Crystal	Space group	Case	Theory	Remark	Highest zone-center phonon frequency [cm⁻¹]
Ba3S2Se	P-3m1	-	PBEsol	without LO-TO splitting	227
Rb4SSe	P4/mmm	under biaxial strain of +0.5% in the (001) plane	r²SCAN	without LO-TO splitting	157